DFT results

r2SCAN meta-GGA predicts that the (011) surface of Ti2Ni3Sb3 [Imm2] (no spin) has a surface energy per unit area of 1.4 J/m^2.